With PBEsol, we obtain for Zr3Ni4BiAsSb2 (I222) an enthalpy of mixing ΔH_mix from the I-42m end members Zr3Ni4Bi2Sb2 and Zr3Ni4As2Sb2 of 10.39 meV per atom.